DFT results

crystal	space group	functional	result	expt.
zincblende magnesium selenide	F-43m	G0W0 with spin-orbit coupling	theoretical band gap 4.4 eV	band gap 4.05 eV (zinc blende, 300 K)
Sc2 Sn5	Pmmn	DFT (r2SCAN)	width of the spectral range with hyperbolic behavior 0.00 eV; metric chroma (C*) 3; L* 83; a* (+ red, − green) 3; color coordinate b* 2; minimum plasma energy over polarizations 2.74 eV	-